Simulation summary

[r2SCAN+rVV10] PdTe2Se2 [C2/m]: ε″ (interband, 0.5 eV) = 16, ε″ (interband, 0.75 eV) = 27, ε″ (interband, 1 eV) = 27, ε″ (interband, 1.25 eV) = 28, ε″ (interband, 1.5 eV) = 26, ε″ (interband, 2 eV) = 14
[r2SCAN] Cr3AlC2 [P6_3/mmc]: g(E_F) = 0.59 per eV per atom